According to HSE06, monoclinic Lu(SeO3)F [P21/c, no. 14] has a calculated band gap of 5.86 eV.

According to GW (G₀W₀@r2SCAN), cesium silver bismuth bromide double perovskite has a calculated band gap of 2.63 eV. Experimentally, it has a band gap of 2.19 eV (elpasolite (double perovskite), powder, indirect).

According to HSE06, monoclinic RbTlSiSeS2 [C2/m, no. 12] has a calculated band gap of 2.85 eV.

At the r2SCAN level, cubic Ta6NbAl [Pm-3, no. 200] shows a calculated band gap of 0.00 eV.